Pb2CaNAs in P4/mmm was studied in r²SCAN, where its calculated VBM–CBM gap equals 0.00 eV. Within HSE06, NdMgPO in R-3m ((11-20) in-plane biaxial strain of +0.8%) is found to have a calculated VBM–CBM gap of 2.46 eV. NaAcPb2S4 in Fmmm was studied in r2SCANh, where its calculated VBM–CBM gap equals 1.62 eV. LaGa3 in I4/mmm (on the lattice of YGa3) was studied in HSE06, where its calculated VBM–CBM gap equals 0.00 eV. Within PBEsol, Pd5Cu4 in I4/mmm (+2% biaxial strain in the (100) plane, other dimensions held) is found to have a calculated VBM–CBM gap of 0.00 eV. calcium bromide in Pnma was studied in r²SCAN, where its calculated VBM–CBM gap equals 5.27 eV. Within AM05, V4Re3 in R-3m is found to have a calculated VBM–CBM gap of 0.00 eV. Within HSE06, SrPb5Te6 in C2/m (-3% biaxial strain in the (001) plane) is found to have a calculated VBM–CBM gap of 1.32 eV.